First-principles data

Formula, Space group, Case, Method, Result
anti-Ruddlesden–Popper Ca4Bi2O, -, +1.2% [001]/[100] shear strain, r²SCAN, theoretical energy band gap 1.18 eV
Mn2CrSiS6, R3, on the lattice of Mn2CrGeS6, PBEsol, total magnetic moment per atom 0.60 Bohr magnetons per atom